Calculated properties

crystal  space group  system  theory  result
LaYBiTe  R3m  (11-20) surface, 9.0 Å film  r²SCAN  work function φ 3.2 eV
wolframite-type scandium niobate(110) surface  P2/c  d_slab = 3.7 Å  PBEsol  specific surface energy 1.1 J/m2
Mg2SnSiP4  I-4  (100) surface, 8.7 Å film  HSE06  average nearest-neighbour interatomic distance 2.350 angstrom; film thickness measured between the outermost atomic centers 8.610 angstrom; minimum distance between any two atoms 2.236 angstrom
Zr2PtSi2  C2/m  Hf_{Zr} center, 1/14 substitution  r²SCAN  average DOS within approximately ±0.4 eV of the Fermi level 0.504 states/eV per atom